Relaxed structures from a DFT study of these cases:
- interstitial Cl in LaSi2 (I41/amd)
- off-center Cl on La's site in LaSi2 (I41/amd)
- off-center Cl on Si's site in LaSi2 (I41/amd)

They can include metastable forms and reference structures, such as a clean host or a free molecule. Learned potentials proposed many of the starting structures, and made any amorphous part.

A periodic cell (ClLa71Si144), relaxed in r2SCAN:
216
Lattice="13.1152 -13.1152 0 -13.1152 -13.1152 0 0 -13.1152 -13.7244" pbc="T T T"
La -2.186 -37.076 -13.684
La -6.555 -28.417 -13.722
La 2.183 -28.417 -13.722
La -6.549 -24.05 -13.72
La -2.186 -24.066 -13.719
La 2.178 -24.05 -13.72
La -10.881 -23.999 -13.718
La 6.51 -23.999 -13.718
La -2.186 -19.738 -13.712
Si 0.017 -34.969 -12.554
Si -4.371 -30.594 -12.559
Si -0.001 -30.594 -12.559
Si 4.368 -30.604 -12.56
Si -4.368 -26.24 -12.555
Si -0.004 -26.24 -12.555
Si 8.732 -26.233 -12.571
Si 8.726 -21.854 -12.554
Si -4.368 -17.468 -12.583
Si -0.004 -17.468 -12.583
Si 4.375 -17.489 -12.56
Si 0.012 -13.118 -12.571
Si -8.731 -26.227 -12.543
Si 4.359 -26.227 -12.543
Si -4.373 -21.861 -12.549
Si 0.002 -21.861 -12.549
Si -8.727 -21.846 -12.547
Si 4.356 -21.846 -12.547
Si -4.374 -32.78 -11.461
Si 0.003 -32.78 -11.461
Si 4.375 -32.783 -11.457
Si -8.744 -28.42 -11.463
Si 4.372 -28.419 -11.463
Si 8.805 -28.408 -11.504
Si -13.09 -24.06 -11.466
Si -4.368 -24.055 -11.452
Si -0.004 -24.055 -11.452
Si 8.718 -24.06 -11.466
Si -8.724 -24.037 -11.451
Si 4.352 -24.037 -11.451
Si -4.377 -19.65 -11.472
Si 0.006 -19.65 -11.472
Si 4.369 -19.668 -11.457
Si -0.061 -15.293 -11.504
Si -4.371 -28.417 -11.448
Si -0.001 -28.417 -11.448
La -2.186 -13.127 -10.355
La -2.186 -30.595 -10.288
La 2.184 -30.6 -10.292
La -6.547 -26.235 -10.285
La -2.186 -26.244 -10.278
La 2.176 -26.235 -10.285
La 6.54 -26.228 -10.294
La -10.918 -21.853 -10.289
La -6.551 -21.858 -10.286
La -2.186 -21.862 -10.29
La 2.179 -21.858 -10.286
La 6.546 -21.853 -10.289
La 10.929 -21.857 -10.3
La -6.563 -17.485 -10.305
La -2.186 -17.466 -10.35
La 2.191 -17.485 -10.305
La 6.559 -17.484 -10.292
La 2.204 -13.113 -10.294
Si -4.395 -15.297 -9.173
Si 0.023 -15.297 -9.173
Si -0.001 -32.79 -9.127
Si -4.363 -28.422 -9.109
Si -0.009 -28.422 -9.109
Si 4.361 -28.417 -9.122
Si -4.364 -24.05 -9.115
Si -0.008 -24.05 -9.115
Si -8.734 -24.044 -9.118
Si 4.362 -24.044 -9.118
Si 8.732 -24.049 -9.136
Si -8.739 -19.668 -9.122
Si -4.371 -19.665 -9.139
Si 0 -19.665 -9.139
Si 4.367 -19.668 -9.122
Si 8.744 -19.674 -9.127
Si 4.383 -15.301 -9.122
Si 0.012 -10.934 -9.136
Si -2.186 -15.298 -8.079
Si -2.186 -10.943 -8.054
Si -2.186 -28.422 -7.988
Si 2.175 -28.421 -8.016
Si -2.186 -24.051 -8.005
Si -6.548 -24.048 -8.021
Si 2.177 -24.048 -8.021
Si 6.549 -24.047 -8.035
Si -10.931 -19.669 -8.03
Si -6.553 -19.668 -8.035
Si -2.186 -19.656 -8.044
Si 2.181 -19.668 -8.035
Si 6.559 -19.669 -8.03
Si 10.929 -19.68 -8.038
Si -6.57 -15.304 -8.033
Si 2.199 -15.304 -8.033
Si 6.569 -15.306 -8.016
Si 2.194 -10.931 -8.035
La 4.361 -26.233 -6.856
La -8.737 -21.858 -6.864
La -4.368 -21.851 -6.863
La -0.003 -21.851 -6.863
La 4.366 -21.858 -6.864
La 8.74 -21.873 -6.873
La -8.751 -17.488 -6.858
La -4.375 -17.474 -6.884
La 0.003 -17.474 -6.884
La 4.379 -17.488 -6.858
La -4.377 -13.126 -6.885
La 0.006 -13.126 -6.885
La 4.383 -13.118 -6.856
La 0.004 -8.758 -6.873
La -0.009 -30.608 -6.843
La -4.365 -26.239 -6.837
La -0.007 -26.239 -6.837
La 8.753 -17.493 -6.843
Si 2.179 -28.425 -5.68
Si 6.556 -24.052 -5.703
Si -6.562 -24.038 -5.688
Si -2.186 -24.048 -5.666
Si 2.191 -24.038 -5.688
Si -10.925 -19.682 -5.697
Si -6.555 -19.665 -5.701
Si -2.186 -19.657 -5.706
Si 2.183 -19.665 -5.701
Si 6.554 -19.682 -5.697
Si 10.929 -19.696 -5.707
Si -6.564 -15.302 -5.699
Si -2.186 -15.296 -5.739
Si 2.192 -15.302 -5.699
Si 6.564 -15.31 -5.68
Si -2.186 -10.955 -5.716
Si 2.187 -10.937 -5.703
Si -2.186 -28.419 -5.633
Si -2.186 -26.231 -4.559
Si 2.172 -26.227 -4.591
Si 6.554 -21.87 -4.608
Si -6.554 -21.849 -4.602
Si -2.186 -21.847 -4.595
Si 2.182 -21.849 -4.602
Si -10.945 -17.497 -4.589
Si -6.559 -17.484 -4.602
Si -2.186 -17.474 -4.617
Si 2.187 -17.484 -4.602
Si 6.573 -17.497 -4.589
Si 10.929 -17.506 -4.581
Si -6.559 -13.12 -4.605
Si -2.186 -13.127 -4.614
Si 2.188 -13.12 -4.605
Si 6.571 -13.112 -4.591
Si -2.186 -8.769 -4.607
Si 2.189 -8.755 -4.608
La 0 -28.417 -3.353
La -4.391 -24.002 -3.425
La 0.02 -24.002 -3.425
La 4.387 -24.037 -3.434
La -8.744 -19.672 -3.436
La -4.37 -19.654 -3.439
La -0.002 -19.654 -3.439
La 4.373 -19.672 -3.436
La 8.73 -19.743 -3.446
La -8.744 -15.303 -3.428
La -4.368 -15.3 -3.445
La -0.004 -15.3 -3.445
La 4.373 -15.303 -3.428
La 8.744 -15.302 -3.353
La -4.372 -10.951 -3.441
La 0 -10.951 -3.441
La 4.356 -10.922 -3.434
La 0.013 -6.627 -3.446
Si -2.186 -21.833 -2.255
Si 2.198 -21.839 -2.264
Si -6.555 -17.482 -2.266
Si -2.186 -17.478 -2.277
Si 2.184 -17.482 -2.266
Si 6.571 -17.509 -2.257
Si -10.863 -13.089 -2.264
Si -6.555 -13.121 -2.269
Si -2.186 -13.125 -2.273
Si 2.183 -13.121 -2.269
Si 6.491 -13.089 -2.264
Si -6.555 -8.76 -2.268
Si -2.186 -8.791 -2.266
Si 2.183 -8.76 -2.268
Si 6.545 -8.724 -2.264
Si -2.186 -4.642 -2.295
Si 2.172 -4.393 -2.257
Si -2.186 -25.953 -2.22
Cl 10.929 -14.943 -1.374
Si -4.383 -21.82 -1.167
Si 0.011 -21.82 -1.167
Si 4.384 -21.849 -1.164
Si -8.749 -17.49 -1.172
Si -4.368 -17.479 -1.173
Si -0.004 -17.479 -1.173
Si 4.377 -17.49 -1.172
Si 8.756 -17.548 -1.182
Si -8.72 -13.105 -1.153
Si -4.371 -13.123 -1.17
Si -0.001 -13.123 -1.17
Si 4.348 -13.105 -1.153
Si -4.371 -8.776 -1.165
Si -0.001 -8.776 -1.165
Si 4.36 -8.734 -1.164
Si -0.012 -4.433 -1.182
Si 0.151 -26.06 -1.149
Si 8.592 -12.945 -1.149
La -6.563 -19.661 0.001
La -2.186 -19.658 0
La 2.192 -19.661 0.001
La -10.903 -15.296 -0.005
La -2.186 -15.301 -0.001
La 6.531 -15.296 -0.005
La -6.562 -6.577 -0.003
La 2.191 -6.577 -0.003
